Simulation summary

amorphous In-Ga-Zn oxide (In:Ga:Zn = 1:3:2), O atom (bonded to 2 In and 1 Ga; to 2 In and 2 Ga without the defect; 3.58 Å from the defect) at interstitial H (charge -1; as H on metal; nearest metals Zn at 1.7 Å, Zn at 1.7 Å, Ga at 2.6 Å, Ga at 3.0 Å and Zn at 3.6 Å); HSE06 on r2SCAN geometries (remark: such values missed their lab check; a learned potential made the glass; usually not the lowest form at this charge; the sign means little, as η is near 1); NQCC C_Q for ¹⁷O 3.92 MHz
tetragonal Nb$_{4}$N$_{3}$ (space group I4/mmm), vacancy-assisted Cd migration, occupying the Nb lattice site, associated with a missing Nb atom; r²SCAN; Bader charge of Cd in the lowest-energy configuration 0.39 e; local magnetic moment on Cd in the most stable configuration 0 Bohr magnetons; defect-induced volume change upon relaxation, lowest-energy state 1.0 Å3; closest Cd-N contact in the lowest-energy structure 2.35 Å; closest Cd-Nb contact in the lowest-energy structure 2.83 Å